Calculated properties

Crystal; Case; Method; Remark; Result
near-interface Si dangling bond (back bonds: 2 N, 1 O) in Si2N2O on Si(001); 3.4 Å into the amorphous Si2N2O from interface 2, total charge 0, reaction: Si-H + HF → Si-F + H2; DFT-r2SCAN; "one path at one site in one model; not checked against measurements"; "E(TS) w.r.t. isolated passivated site (q = 0) + gas-phase HF 1.48 eV; relative energy of the final state (zero = neutral passivated site alone + HF gas) -0.73 eV; E(separated products) − E(separated reactants) -0.99 eV"
near-interface Si dangling bond (back bonds: 2 N, 1 O) in Si4O5N2 on Si(001); 4.1 Å into the amorphous Si4O5N2 from interface 1, total charge 0, reaction: Si-H + HF → Si-F + H2; r2SCAN+rVV10; "one path at one site in one model; an end point may not be fully relaxed; more than one step, with one saddle converged; not checked against measurements"; E(TS) w.r.t. isolated passivated site (q = 0) + gas-phase HF 0.52 eV